Calculated properties

Q: What does DD-r2SCAN give for a Zn-for-Ga substitution adjacent to a Cd-for-Ga substitution in gallium nitride (lowest-energy structure taken separately for each charge) (remark: the pair may not be bound; not checked against measurements)?
A: The charge-state -2 relaxation volume, Fermi level pinned to the valence band edge is 11.1 Å³, the trace of the relaxation volume tensor for q = -2, E$_{F}$ at the CBM is -0.9 Å³, the formation energy shift per percent of tensile biaxial (001) strain, q = -2, at E$_{F}$ = E$_{V}$ is -174 meV/%, the rate of change of the formation energy with uniaxial-stress tensile strain along [100], q = -2, Fermi energy at the valence band edge, lowest value over orientations is -60 meV/% and the max. dE_f/dε over orientations (uniaxial stress ∥ [100], tensile ε > 0, q = -2, E$_{F}$ = E$_{VBM}$) is -57 meV/%.

Q: What does HSE06 give for a Co-for-Ga substitution in gallium antimonide (lowest-energy structure taken separately for each charge) (remark: not checked against measurements)?
A: The charge-state -1 relaxation volume, Fermi level pinned to the valence band edge is -3.9 Å³, the trace of the relaxation volume tensor for q = -1, E$_{F}$ at the CBM is -28.4 Å³, the formation energy shift per percent of tensile biaxial (001) strain, q = -1, at E$_{F}$ = E$_{V}$ is 15 meV/% and the ∂E$_{form}$/∂ε for [110] uniaxial loading with free lateral relaxation, tensile strain positive, charge -1, Fermi energy at the VBM is 7 meV/%.

Q: What does HSE06 give for a Hf-for-Al substitution adjacent to a Ge-for-Al substitution in aluminum nitride (lowest-energy structure taken separately for each charge) (remark: not checked against measurements)?
A: The charge-state -1 relaxation volume, Fermi level pinned to the valence band edge is 15.6 Å³, the trace of the relaxation volume tensor for q = -1, E$_{F}$ at the CBM is 8.6 Å³, the formation energy shift per percent of tensile biaxial (001) strain, q = -1, at E$_{F}$ = E$_{V}$ is -383 meV/%, the rate of change of the formation energy with uniaxial-stress tensile strain along [100], q = -1, Fermi energy at the valence band edge, lowest value over orientations is -137 meV/% and the max. dE_f/dε over orientations (uniaxial stress ∥ [100], tensile ε > 0, q = -1, E$_{F}$ = E$_{VBM}$) is -135 meV/%.

Q: What does HSE06 give for a Sc-for-Si substitution adjacent to a F-for-C substitution in 4H-silicon carbide (space group P6$_{3}$mc, #186) (lowest-energy structure taken separately for each charge) (remark: not checked against measurements)?
A: The charge-state +1 relaxation volume, Fermi level pinned to the valence band edge is 11.3 Å³, the trace of the relaxation volume tensor for q = +1, E$_{F}$ at the CBM is 11.6 Å³, the formation energy shift per percent of tensile biaxial (001) strain, q = +1, at E$_{F}$ = E$_{V}$ is -324 meV/%, the rate of change of the formation energy with uniaxial-stress tensile strain along [100], q = +1, Fermi energy at the valence band edge, lowest value over orientations is -141 meV/% and the max. dE_f/dε over orientations (uniaxial stress ∥ [100], tensile ε > 0, q = +1, E$_{F}$ = E$_{VBM}$) is -103 meV/%.

Q: What does DD-r2SCAN give for S on Zn's site in zinc-blende ZnS (space group F-43m) (in its lowest form at each charge) (remark: not checked against measurements)?
A: The relaxation volume in charge state 0 is 10.1 Å³, the lowest (most negative or least positive) strain derivative of the formation energy among defect orientations, (001) biaxial tension, q = 0 is -68 meV/%, the max. slope of formation energy vs. (001) biaxial tensile strain across orientational variants of the defect, charge 0 is 15 meV/%, the lowest slope of formation energy vs. tensile strain among defect orientations, uniaxial stress along [110], charge 0 is -36 meV/% and the strain sensitivity of the defect formation energy under [110] uniaxial tensile stress, signed maximum over orientations (q = 0) is 51 meV/%.

Q: What does PBEsol give for a missing O atom adjacent to a S-for-O substitution in wurtzite beryllium oxide (in the most stable geometry along its diffusion pathway) (remark: a rival form or path lies close; not checked against measurements)?
A: The charge-state +2 relaxation volume, Fermi level pinned to the valence band edge is 17.3 Å³ and the trace of the relaxation volume tensor for q = +2, E$_{F}$ at the CBM is 32.7 Å³.

Task: estimate the HSEsol result for a Mg-for-Ga substitution adjacent to a Ge-for-Ga substitution in monoclinic gallium oxide (lowest-energy structure taken separately for each charge) (remark: not checked against measurements).
Answer: relaxation volume in charge state 0 1.7 Å³, slope of the defect formation energy versus biaxial strain in the (001) plane (tensile positive) for charge state 0 -34 meV/% and formation energy change per unit tensile strain under [100] uniaxial stress, defect charge 0 -17 meV/%

Q: What does r²SCAN give for Zr at an interstitial site in hexagonal germanium dioxide (in the most stable geometry along its diffusion pathway) (remark: not checked against measurements)?
A: The charge-state +2 relaxation volume, Fermi level pinned to the valence band edge is 23.9 Å³ and the trace of the relaxation volume tensor for q = +2, E$_{F}$ at the CBM is 37.3 Å³.

Q: What does HSE06 give for a Na-for-Zn substitution adjacent to a Ga-for-Zn substitution in zinc oxide (lowest-energy structure taken separately for each charge) (remark: not checked against measurements)?
A: The relaxation volume in charge state 0 is 4.4 Å³, the slope of the defect formation energy versus biaxial strain in the (001) plane (tensile positive) for charge state 0 is -61 meV/%, the lowest slope of formation energy vs. tensile strain among defect orientations, uniaxial stress along [100], charge 0 is -24 meV/% and the strain sensitivity of the defect formation energy under [100] uniaxial tensile stress, signed maximum over orientations (q = 0) is -13 meV/%.

Q: What does DD-r2SCAN give for O on C's site next to a vacancy of C in C (space group Fd-3m) (in its lowest form at each charge)?
A: The relaxation volume in charge state 0 is 0.5 Å³, the slope of the defect formation energy versus biaxial strain in the (001) plane (tensile positive) for charge state 0 is -26 meV/%, the lowest slope of formation energy vs. tensile strain among defect orientations, uniaxial stress along [110], charge 0 is -40 meV/% and the strain sensitivity of the defect formation energy under [110] uniaxial tensile stress, signed maximum over orientations (q = 0) is 14 meV/%.

Task: estimate the HSE06 result for Cr on Ga's site in zinc-blende GaAs (space group F-43m) (in its lowest form at each charge).
Answer: charge-state -1 relaxation volume, Fermi level pinned to the valence band edge 3.8 Å³, trace of the relaxation volume tensor for q = -1, E$_{F}$ at the CBM -15.0 Å³, minimum dE_f/dε over defect orientations for biaxial tensile strain in the (001) plane, q = -1, E$_{F}$ at the VBM -78 meV/%, largest (most positive) strain derivative of the formation energy among defect orientations, (001) biaxial tension, charge state -1, Fermi level at the valence band maximum 10 meV/%, rate of change of the formation energy with uniaxial-stress tensile strain along [110], q = -1, Fermi energy at the valence band edge, lowest value over orientations -38 meV/% and max. dE_f/dε over orientations (uniaxial stress ∥ [110], tensile ε > 0, q = -1, E$_{F}$ = E$_{VBM}$) 5 meV/%

Q: What does DD-r2SCAN give for Ti on Zr's site next to interstitial F in monoclinic ZrO2 (space group P21/c) (in its lowest form at each charge) (remark: not checked against measurements)?
A: The charge-state -1 relaxation volume, Fermi level pinned to the valence band edge is -2.7 Å³, the trace of the relaxation volume tensor for q = -1, E$_{F}$ at the CBM is -3.0 Å³, the formation energy shift per percent of tensile biaxial (001) strain, q = -1, at E$_{F}$ = E$_{V}$ is 110 meV/% and the ∂E$_{form}$/∂ε for [100] uniaxial loading with free lateral relaxation, tensile strain positive, charge -1, Fermi energy at the VBM is 36 meV/%.

Q: What does DD-r2SCAN give for Hf on La's site next to Zr on La's site in hexagonal La2O3 (space group P-3m1) (in its lowest form at each charge) (remark: not checked against measurements)?
A: The charge-state +2 relaxation volume, Fermi level pinned to the valence band edge is -9.8 Å³, the trace of the relaxation volume tensor for q = +2, E$_{F}$ at the CBM is -8.9 Å³, the formation energy shift per percent of tensile biaxial (001) strain, q = +2, at E$_{F}$ = E$_{V}$ is 307 meV/%, the rate of change of the formation energy with uniaxial-stress tensile strain along [100], q = +2, Fermi energy at the valence band edge, lowest value over orientations is 1 meV/% and the max. dE_f/dε over orientations (uniaxial stress ∥ [100], tensile ε > 0, q = +2, E$_{F}$ = E$_{VBM}$) is 88 meV/%.

Q: What does r²SCAN give for interstitial Cl in NbC (space group Fm-3m) (most stable site, Cl takes a site of C and pushes that atom out, Cl next to 6 Nb and 6 C, host C displaced off the lattice sites) (remark: rough, from a coarse k-mesh)?
A: The Ω$_{rel}$ is 20.7 Å³.

Q: What does HSE06 give for Al on Si's site next to interstitial H in alpha-quartz SiO2 (space group P3221) (in its lowest form at each charge) (remark: not checked against measurements)?
A: The relaxation volume in charge state 0 is 12.4 Å³, the slope of the defect formation energy versus biaxial strain in the (001) plane (tensile positive) for charge state 0 is -52 meV/%, the lowest slope of formation energy vs. tensile strain among defect orientations, uniaxial stress along [100], charge 0 is -40 meV/% and the strain sensitivity of the defect formation energy under [100] uniaxial tensile stress, signed maximum over orientations (q = 0) is -10 meV/%.

Q: What does HSE06 give for substitutional In adjacent to substitutional Au in silicon (lowest-energy structure taken separately for each charge)?
A: The charge-state -1 relaxation volume, Fermi level pinned to the valence band edge is 14.2 Å³, the trace of the relaxation volume tensor for q = -1, E$_{F}$ at the CBM is 17.0 Å³, the minimum dE_f/dε over defect orientations for biaxial tensile strain in the (001) plane, q = -1, E$_{F}$ at the VBM is -148 meV/%, the largest (most positive) strain derivative of the formation energy among defect orientations, (001) biaxial tension, charge state -1, Fermi level at the valence band maximum is -89 meV/%, the rate of change of the formation energy with uniaxial-stress tensile strain along [110], q = -1, Fermi energy at the valence band edge, lowest value over orientations is -151 meV/% and the max. dE_f/dε over orientations (uniaxial stress ∥ [110], tensile ε > 0, q = -1, E$_{F}$ = E$_{VBM}$) is 13 meV/%.